RPBE gives W diffusion along the Σ3 (111)[1-10] symmetric tilt grain boundary in fcc Rh (remark: the same calculation in r2SCAN missed its lab check) a migration energy of the W–vacancy pair on Rh sites along [1-10] of 2.09 eV and a migration energy of the W–vacancy pair on Rh sites along [11-2] of 2.09 eV.

r2SCAN on HSE06 geometries predicts that Co on Ti's site in tetragonal SrTiO3 in I4/mcm (charge 0, spin 1/2, about C1 symmetry, nucleus: O with 1 Co at 1.91 Å, 1 Ti at 1.98 Å and 4 Sr at 2.66 to 2.77 Å, 1.91 Å from the atom with the most spin) (remark: some of the distortion may be the host's own; in a test radical the isotropic part was over 25% off the all-electron value) has a ¹⁷O isotropic hyperfine coupling constant of 1.98 MHz and an anisotropic ¹⁷O hyperfine coupling constant b (A∥ = a + 2b) of 4.97 MHz.

optB88-vdW on rev-vdW-DF2 geometries gives an ordered monolayer of the phosphonic acid C12H11O3P (R-PO(OH)2 → RPO3H* + ½ H2, R = biphenyl-4-yl) on adsorbate-free Au(111) surface (remark: not checked against measurements; without the herringbone reconstruction; a small difference, which magnifies errors) a ΔE<sub>rxn</sub> per additional molecule for a coverage change from 3.43 to 3.92 nm⁻² (exothermic if negative) of -1.9 eV and a ΔE<sub>rxn</sub> per additional molecule for a coverage change from 3.92 to 4.58 nm⁻² (exothermic if negative) of -2.1 eV.

r2SCAN+rVV10 predicts that the reaction CH3* + H* → CH4(g) (recombinative desorption) at two bonded surface atoms (Ga-CH3 and As-H) on (110)-oriented GaAs with an otherwise clean surface and −3.0% in-plane biaxial strain (1.27 nm² slab cell) (remark: not checked against measurements) has a reaction energy including product desorption of -0.23 eV, a pre-desorption reaction energy (to adsorbed products) of -0.40 eV and a desorption energy of the gas-phase product of 0.17 eV.

r2SCAN with half a core hole predicts that an O atom (neighbours In at 2.01 Å (which has 6 O), In at 2.10 Å (5 O), In at 2.14 Å (6 O)) in amorphous form of In<sub>2</sub>O<sub>3</sub> (quenched, defect-free, sample ID 5, 1 eV broadening applied, energy calibrant: measured ZnO peak) (remark: such values missed their lab check; a learned potential made the glass) has an O K-edge onset energy (σ = 0.25 Mb) of 531.37 eV, a normalized first moment of the O K-edge XAS spectrum over 528–548 eV of 538.34 eV, an E<sub>peak</sub> (O K-edge XAS, peak 1 of 2) of 533.6 eV and an O K-edge photoabsorption peak location (no. 2 of 2) of 536.1 eV.

RPBE on rescaled rev-vdW-DF2 geometries gives subsurface interstitial H under the ferromagnetic Co(0001) surface (the most weakly bound atom of an adsorbed layer of 10.5 H atoms/nm² (5 per cell), with the others left on the surface, most stable site 2.15 to 4.3 Å deep) (remark: the same calculation in rev-vdW-DF2 missed its lab check on pure metals) an energy relative to adsorbed H of 0.57 eV.

ωB97M-V/SMD//B3LYP-D4 gives Si–C bond cleavage in the SiC or SiCO cluster model Si(OH)<sub>2</sub>F-CH<sub>2</sub>SiH<sub>3</sub> by NH<sub>2</sub>O⁻ in aqueous solution (3 extra explicit H2O, [etchant] = 1 M, associative pathway) (remark: this method missed its lab check; the change with temperature is unreliable; B3LYP-D4 and ωB97M-V disagree, so the saddle may be misplaced) a Gibbs energy of activation at 80 °C taken as the largest increase from the reactants or any preceding minimum of 139.6 kJ mol⁻¹ and a log10 of the Eyring rate constant per bond (s⁻¹) at 80 °C and 1 M etchant of -7.8.

RPBE on r2SCAN+rVV10 geometries gives a (001)-oriented ferroelectric KNbO<sub>3</sub> film (P4mm) sandwiched between short-circuited ruthenium-terminated RuAl(001) electrodes (16 cation planes thick, ending in NbO2 below and KO above, CsCl-type RuAl strained to fit the film, abrupt single-domain model, at the top electrode) (remark: the same calculation in r2SCAN+rVV10 missed its lab check; the electrode is strained by up to 5.8%; sensitive to the k-mesh; carriers spilled into the film in r2SCAN+rVV10, so barriers and fields reflect a pinned band edge, not the interface; includes any change in the interface's bonding) a Δφ<sub>Bn</sub> on switching P from pointing toward the electrode to pointing away from it of 0.38 eV.

HSE06 predicts that a Ru-for-Al substitution (Ru<sub>Al</sub>) in AlN (charge +2, spin 1/2, about Cs symmetry, nucleus: Al with 4 N at 1.86 to 1.96 Å, 3.18 Å from the atom with the most spin, mean of 2 alike) (remark: the isotropic part lacks core polarization) has a principal ²⁷Al hyperfine coupling of smallest magnitude of 12.1 MHz, an intermediate-magnitude principal value of the ²⁷Al hyperfine tensor of 12.5 MHz and an aluminum-27 A-tensor principal value with the largest magnitude of 19.0 MHz.

optB88-vdW//rev-vdW-DF2 predicts that the splitting of surface-bound SiH<sub>2</sub>I<sub>2</sub> into surface-bound SiHI<sub>2</sub> and H on the Co/Si-terminated (100) face of CoSi already carrying 3.4 CO adsorbates per square nanometer (simulation cell of 1.17 nm² in the surface plane) (remark: the same calculation in rev-vdW-DF2 missed its lab check on clean surfaces' barriers) has a transition-state energy relative to the separately adsorbed products of 0.22 eV and an apparent activation energy relative to the gas-phase reactant of -2.07 eV.

PBEsol on HSE06 geometries predicts that the Zn-Sc pair (Zn<sub>Ga</sub>–Sc<sub>Ga</sub>) in GaN (charge 0, spin 1/2, about Cs symmetry, nucleus: N with 2 Ga at 1.91 Å, 1 Zn at 1.97 Å and 1 Sc at 2.06 Å, 3.25 Å from the atom with the most spin) has an isotropic hyperfine parameter A<sub>iso</sub> of ¹⁴N of 1.57 MHz, a ¹⁴N anisotropic hyperfine constant b (A∥ = a + 2b) of 3.23 MHz, a ¹⁴N nuclear quadrupole coupling constant of -1.35 MHz and a local spin population from Voronoi analysis of 0.065 electrons.

PBEsol on HSE06 geometries gives the Zr-C pair (Zr<sub>Hf</sub>–C<sub>O</sub>) in monoclinic HfO<sub>2</sub> (charge +3, spin 1/2, on the O site with 3 Hf at a mean 2.08 Å, about C1 symmetry, nucleus: O with 1 C at 1.40 Å and 3 Hf at 2.19 to 2.60 Å, 1.4 Å from the atom with the most spin) a ¹⁷O isotropic hyperfine coupling constant of -4.73 MHz, an anisotropic ¹⁷O hyperfine coupling constant b (A∥ = a + 2b) of -15.2 MHz, an eQV_zz/h at the ¹⁷O nucleus of -7.37 MHz and a local spin population from Voronoi analysis of 0.100 electrons.

r2SCAN+rVV10 predicts that ZB GaN containing 4.17% dysprosium (cation basis) (relaxed lattice parameters and positions (zero stress), one Ga<sub>46</sub>Dy<sub>2</sub>N<sub>48</sub> SQS, no configurational averaging) (remark: not checked against measurements) has a ΔE relative to wurtzite of 19.8 meV per formula unit.

r2SCAN on HSE06 geometries predicts that the H-Si pair (H<sub>i</sub>–Si<sub>Ge</sub>) in Ge (at the measured lattice, charge 0, spin 1/2, about C3v symmetry, nucleus: Ge with 4 Ge at 2.44 to 2.45 Å, 5.91 Å from the atom with the most spin, mean of 3 alike) (remark: this charge is never the stable one; probably depends on the cell's size; the isotropic part lacks core polarization) has an isotropic hyperfine coupling A<sub>iso</sub> of the ⁷³Ge nucleus of -19.8 MHz and a ⁷³Ge dipolar hyperfine constant T (A∥ = a<sub>iso</sub> + 2T) of -0.53 MHz.

r2SCAN predicts that Fe migration by the interstitial mechanism in Hf in P63/mmc (remark: not checked against measurements) has a solution energy at the highest saddle point, relative to bulk Fe of 2.21 eV.

RPBE ΔSCF on r2SCAN+rVV10 geometries gives an N atom (bonded to C and W, and to Ti of the surface) of intact adsorbed W(NtBu)2(NMe2)2 on pristine (001) facet of C54-type TiSi<sub>2</sub> (adsorbed at an areal density of 0.64/nm²) (remark: its lab check passed, but had no case like this; the thin slab distorts; the surface is metastable, as it has a lower form; partly dissociated, with a bond stretched by over 18%; a bond of the surface opens) a N 1s BE (vs. E<sub>F</sub>, one-point calibration to experiment) of 396.43 eV.

r2SCAN+rVV10 gives monolayer HfSSe on monolayer HfSe<sub>2</sub>, S-Hf-Se from the bottom, in AbC BcA stacking (stacking listed bottom to top, anions in uppercase, layers strained to a common in-plane lattice constant) (remark: not checked against measurements) a ΔE<sub>stack</sub> vs. AbC AbC of 21.36 meV per unit cell, an interlayer distance between facing atomic planes of 3.208 Å, an electrostatic potential step Δφ across the slab (vacuum above minus below) of -90.1 mV, an ω<sub>shear</sub> (rigid layers) of 9.5 cm-1, a rigid-layer breathing mode frequency of 26.6 cm-1 and an electron transfer between the layers (positive when the upper layer gains electrons) of 0.74 ×10¹² cm⁻².

LAK with a full core hole on r2SCAN geometries predicts that an O atom (neighbours Ga at 1.88 Å (which has 4 O), In at 2.07 Å (4 O), Zn at 2.09 Å (4 O), Ga at 2.11 Å (5 O); 2.47 Å from the defect) at an O vacancy (charge +2; the missing O was bonded to 2 In, 1 Ga and 1 Zn; nearest metals Ga at 2.1 Å, In at 2.3 Å, Zn at 2.6 Å, In at 3.1 Å and Zn at 3.3 Å) in amorphous In-Ga-Zn-O (In:Ga:Zn = 1:2:1) (remark: such values missed their lab check; a learned potential made the glass) has an O K-edge absorption onset shift relative to the same atom without the defect of -0.58 eV and an O K-edge XAS centroid shift vs. the same atom in the defect-free structure of -0.37 eV.

optB88-vdW on rev-vdW-DF2 geometries gives an ordered monolayer of the phosphonic acid C10H6F17O3P (R-PO(OH)2 → RPO3H* + H*, R = 1H,1H,2H,2H-perfluorodecyl, H* on a surface anion) on uncovered (10-10) surface of hexagonal wurtzite-type ZnO (remark: not checked against measurements; a small difference, which magnifies errors) a ΔE<sub>rxn</sub> per additional molecule for a coverage change from 1.99 to 2.39 nm⁻² (exothermic if negative) of -5.1 eV and a ΔE<sub>rxn</sub> per additional molecule for a coverage change from 2.39 to 2.98 nm⁻² (exothermic if negative) of -4.7 eV.

transition-state theory on RPBE//r2SCAN+rVV10 predicts that the etch step (*N)2(*NH)Si(OH) + HF(g) + HF(g) → (*N)(*NH)SiF(OH) + *NH + HF(g) (HF breaking the Si-N back bond (to *N), with a second HF as the proton's relay) on β-Si<sub>3</sub>N<sub>4</sub>(0001) slab capped with 6.0 OH/nm² and 6.0 NH/nm² (periodic slab with a lateral area of 1.50 nm²) (remark: r2SCAN+rVV10 missed its lab check on barriers; a higher saddle may lie on the way; the saddle may be that of another motion; the surface is metastable, as it has a lower form) has a log10 of the rate constant in s⁻¹ for passage from the adsorbed state through the TS at 25 °C of -10.2, a log10 of the rate constant in s⁻¹ for passage from the adsorbed state through the TS at 250 °C of -0.5 and a log10 of the rate constant in s⁻¹ for passage from the adsorbed state through the TS at 600 °C of 4.6.

r2SCAN gives F at the (21-31) twin boundary in hcp Ru (substituting for Ru on the boundary plane, one solute atom per 0.93 nm²) (remark: this method missed its lab check) an E<sub>seg</sub> relative to a substitutional site in bulk Ru (negative if bound) of -2.01 eV.

RPBE//rev-vdW-DF2 gives SiH2CH3 adsorbed on Si-terminated TaSi2(10-12) precovered with 11.8 Si per nm² (1.53 nm² cell) (remark: the same calculation in rev-vdW-DF2 missed its lab check on clean surfaces) a formation energy referenced to gas-phase CH<sub>4</sub>, SiH<sub>4</sub> and H<sub>2</sub> of -0.17 eV and a ΔE<sub>ads</sub> relative to the clean surface (positive = weaker adsorption) of -0.13 eV.

r2SCAN predicts that the vacancy-F pair (Va<sub>O</sub>–F<sub>O</sub>) in cubic Sc<sub>2</sub>O<sub>3</sub> in Ia-3 (charge state -1) (remark: leaves out electrons in basins with no nucleus) has a 2-atom average of the O net atomic charge (Bader) at 3.1 Å from the defect center of -1.39 e, a Bader partial charge q on one oxygen atom lying 3.2 Å from the defect center of -1.40 e, a Bader partial charge q on one oxygen atom lying 3.3 Å from the defect center of -1.38 e, a Bader partial charge q on one scandium atom lying 3.4 Å from the defect center of 2.07 e, a Bader partial charge q on one scandium atom lying 3.6 Å from the defect center of 2.08 e and a Bader partial charge q on one scandium atom lying 3.7 Å from the defect center of 1.71 e.

optB86b-vdW on r2SCAN geometries gives dissolved Au in V2N in P-31m (rich limits set by the pure elements or spontaneous vacancies, ignoring other compounds) (remark: not checked against measurements) an equilibrium interstitial diffusion activation energy Q in the V-rich limit, measured from its lowest-energy site of 3.86 eV and an equilibrium interstitial diffusion activation energy Q in the N-rich limit, measured from its lowest-energy site of 5.50 eV.

ωB97M-V//r2SCAN+rVV10 gives the reaction O-Cu(dmap)* + HCOOH → O-Cu(O2CH)* + Hdmap (co-reactant's ligand exchange; following O-H* + Cu(dmap)2 → O-Cu(dmap)* + Hdmap; the grafted Cu is bonded to one O and one OH of the surface; dmap = 1-dimethylamino-2-propoxo) on low-cristobalite SiO<sub>2</sub>(101) with 4.9 single silanol groups per square nanometre (1.63 nm² slab cell) (remark: not checked against measurements; the reference surface relaxed to a lower form) a pre-reaction adsorption energy, negative when bound of -0.83 eV and an E<sub>rxn</sub> at the most stable site found (separated products vs. separated reactants) of 0.91 eV.

HSE06 gives an In dangling bond (backed by two As and two O) with Si in place of the In near the interface of Al2O3 on In-terminated InAs(001) (depth 1.0 Å in InAs from interface 1, upper cation-terminated InAs(001)/Al<sub>2</sub>O<sub>3</sub> interface) (remark: one site in one model; a hybrid's energy for a metal is a doubtful reference; not checked against measurements) a passivation reaction energy (negative if exothermic) exchanging atoms with Si and tetragonal In (Fermi level at mid-gap of InAs) of -0.03 eV.

transition-state theory on r2SCAN+rVV10 gives the etch step (*Si)2SiF2 + Br2(g) → (*Si)SiBrF2 + *SiBr (Br2 breaking the Si-Si back bond; once the site has reacted with 1 F2) on fluorine-passivated Si(100)-2×1 surface with one fluorine atom on each dimer atom (periodic slab with a lateral area of 1.18 nm²) (remark: this method missed its lab check on barriers; a lower path may exist) a log10(r/s⁻¹) for barrier crossing per vacant site from the gas at 1 Torr and 25 °C of -5.1, a log10(r/s⁻¹) for barrier crossing per vacant site from the gas at 1 Torr and 250 °C of -2.1, a log10(r/s⁻¹) for barrier crossing per vacant site from the gas at 1 Torr and 600 °C of -0.4, a log10 of the rate constant in s⁻¹ for passage from the adsorbed state through the TS at 25 °C of 1.4, a log10 of the rate constant in s⁻¹ for passage from the adsorbed state through the TS at 250 °C of 5.9 and a log10 of the rate constant in s⁻¹ for passage from the adsorbed state through the TS at 600 °C of 8.4.

RPBE//r2SCAN+rVV10 gives the reaction Zr* + 4 F* + 2 SiH4(g) → Zr vacancy + ZrH2F2(g) + 2 SiH3F(g) at a top Zr atom (originally bonded to 6 F) on ZrF<sub>4</sub> in amorphous form (lateral cell area of 1.39 nm²) (remark: r2SCAN+rVV10 missed its lab check on which materials etch; one site of one small amorphous model) an overall reaction energy per atom removed of 3.74 eV.

r2SCAN+rVV10//rev-vdW-DF2 gives the Al(CH<sub>3</sub>)Cl<sub>2</sub>* → Al(CH<sub>3</sub>)Cl* + Cl* step on Al-terminated D0₂₃-ZrAl<sub>3</sub>(110) (remark: this method puts whole depositions too far uphill) a reaction energy for separately adsorbed reactants and products of 0.01 eV.

PBEsol predicts that tetragonal P42/nmc ZrO<sub>2</sub> with La and Ta substituting 6.25% and 6.25% of the cations, respectively (0% biaxial strain relative to the polar phase's (001) plane, lowest-energy orientation for this phase, one Zr<sub>28</sub>La<sub>2</sub>Ta<sub>2</sub>O<sub>64</sub> SQS cell) (remark: the same calculation in r2SCAN+rVV10 missed its lab check) has a ΔE relative to the polar Pca2_1 film of 13.2 meV per formula unit.

r2SCAN gives K in an interstitial position (K<sub>i</sub>) in anatase TiO<sub>2</sub> (in the most stable geometry along its diffusion pathway) (remark: not checked against measurements) a defect relaxation volume in charge state +1 at E<sub>F</sub> = E<sub>VBM</sub> of 17.4 Å3 and a relaxation volume for q = +1, E<sub>F</sub> at the CBM of 16.9 Å3.

harmonic transition-state theory on optB88-vdW//rev-vdW-DF2 gives SiHF* scission to SiF* + H* on Si-terminated ZrSi<sub>2</sub> (021) (axis convention c < a < b) (remark: the same calculation in rev-vdW-DF2 missed its lab check on barriers; the barrier may be too low, as DFT didn't follow the whole path) a log10 of the forward rate coefficient in s⁻¹ at 200 °C of 10.7, a log10 of the forward rate coefficient in s⁻¹ at 300 °C of 11.0, a log10 of the forward rate coefficient in s⁻¹ at 400 °C of 11.3 and a log10 k<sub>b</sub> (s⁻¹ per site, unit coverages) at 300 °C of 6.5.